Computed values

Crystal & System & Method & Remark & E_ads of the reactant (negative if bound) [eV] & Energy of reaction (infinitely separated reactants to product) [eV] \\
\hline
H-terminated Si(100)-(2×1) (one H per dimer atom) & etch step (*Si)2(*SiH)SiCl + H2O(g) → (*Si)2SiCl(OH) + *SiH2 (H2O breaking the Si-Si dimer bond), 1.18 nm² cell & r2SCAN+rVV10 & not checked against measurements & -0.26 & -0.89 \\